Crystal; Case; Method; Remark; Adsorption energy (negative if bound) [eV]
W(CO)6 on clean α-Al2O3(0001); coverage 0.73 per nm², intact; ωB97M-V//r²SCAN+rVV10; not checked against measurements; -1.29
HfBr4 on mono-Cl-terminated Si(100)-(2×1), both dimer atoms carrying one Cl each; coverage 0.85 per nm², intact; rev-vdW-DF2//r²SCAN+rVV10; "not checked against measurements; at best metastable, as a reacted form is lower in r2SCAN+rVV10"; -0.33